TaOF3 [Immm] | r²SCAN | formation energy per atom: -3.31 eV per atom